SiTe (Cmc21, no. 36), Cmc2₁ starting structure / r²SCAN+rVV10 / V/N 28.7 A^3/atom
Zr3TiC2Sn2 (P3m1, no. 156) / SOGGA11 / V/N 17.8 A^3/atom